Computed values

crystal & system & method & remark & result \\
\hline
CHBrI + I⁻ channel of DEA to gaseous CHBrI2 & - & B2GP-PLYP-D3(BJ)//ωB97X-D3(BJ) & not checked against measurements & E_th (thermochemical, 0 K) -0.98 eV \\
clean W(110) surface & surface W atom (bonded to 10 W, and to N and C of the adsorbate; 0.1 Å above the adsorbate-free surface's top heavy atom; one of 2 alike) beside intact adsorbed 1,3-dimethylimidazol-2-ylidene, at a coverage of 0.88/nm² & RPBE ΔSCF on r²SCAN+rVV10 geometries & its lab check passed, but had no case like this & E_B(W 4f7/2) (E_F = 0, calibrated to one experimental line) 31.48 eV; W 4f7/2 BE shift from the substrate signal 0.09 eV \\